{"compound": "Al4Ge2LaNi", "space_group": "R-3m, no. 166", "system": "+2% biaxial strain in the (0001) plane", "method": "HISS+SOC", "density of states N(E) averaged over approximately E_F ± 0.2 eV [states/eV per atom]": 0.172, "strain energy [meV per atom]": 9.660, "avg. in-plane stress (+ = tension) [GPa]": 3.885}